DFT results

Task: estimate the TM result for neutral In on the Au site (InAu) in AuInSn (space group F-43m) (24 atoms/cell) (remark: doubtful).
Answer: electronic DOS in a window of about ±0.4 eV centered on the Fermi energy 0.378 states/eV per atom

Task: estimate the r2SCAN+D3(BJ)-ATM result for the neutral O interstitial (O_i) in Ba8RhPt3 (space group R-3m) (24 atoms/cell).
Answer: electronic DOS in a window of about ±0.4 eV centered on the Fermi energy 0.562 states/eV per atom

Task: estimate the PBEsol+U result for CaTi2O4 (space group Cmcm).
Answer: electronic DOS in a window of about ±0.4 eV centered on the Fermi energy 0.395 states/eV per atom

Task: estimate the DFT-r2SCAN result for a neutral V vacancy in VMo5Ge2 (space group P-4m2) (32-atom cell).
Answer: electronic DOS in a window of about ±0.4 eV centered on the Fermi energy 0.521 states/eV per atom

Task: estimate the DFT-r2SCAN result for a neutral Si vacancy in Pt2Ni2GeSi (space group P4mm) (24-atom cell).
Answer: electronic DOS in a window of about ±0.4 eV centered on the Fermi energy 0.440 states/eV per atom

Q: What does DFT-r2SCAN give for Hf3TaRh2 (space group P4/mmm)?
A: The E_form is -0.6 eV atom⁻¹.

Q: What does DFT-r2SCAN give for double perovskite Ca2CoTeO6(010) surface (t_film = 8.4 Å)?
A: The calculated band gap is 0.6 eV.

Task: estimate the DFT-HSE06 result for Ag2In2Sn(101) surface (space group P4/mbm) (t_film = 7.6 Å).
Answer: calculated band gap 0.0 eV

Task: estimate the r2SCAN+rVV10 result for SnSeTe (space group P21/m).
Answer: electronic DOS in a window of about ±0.4 eV centered on the Fermi energy 0.245 states/eV per atom

Task: estimate the SOGGA result for ordered Zn0.5Cd0.25Hg0.25As2 (space group C222).
Answer: ZnCdAs4–ZnHgAs4 mixing energy (F222 endmembers as reference) 0.222 meV/atom

Q: What does BEEF-vdW give for neutral Mo on the vanadium site (Mo_V) in VMo4Ge3 (space group C2/c) (32 atoms/cell)?
A: The electronic DOS in a window of about ±0.4 eV centered on the Fermi energy is 0.638 states/eV per atom.

Q: What does DFT-r2SCAN give for RbLi2BiCl6(11-20) surface (space group R-3) (t_film = 13.1 Å) (remark: doubtful: the cells may differ in a second way, such as a distortion that only some of them made, so their differences needn't come from the stated change)?
A: The surface energy per unit area is 0.2 J/m2.